Q: What does PBEsol ΔSCF on r²SCAN+rVV10 geometries give for a C atom (bonded to H, 2 C and Hf; one of 8 alike) of intact adsorbed Hf(MeCp)2Me(OMe) on amorphous SiO2 after drying, with 1.4 free OH/nm² and exposed, strained Si centers (coverage 0.69 per nm²) (remark: not checked against measurements; one small patch, and a learned potential made the glass; the surface is metastable, as it has a lower form)?
A: The core-level C 1s binding-energy shift (relative to C bonded to H, 2 C and Hf in gaseous Hf(MeCp)2Me(OMe), a mean over 8 such atoms) is -0.11 eV.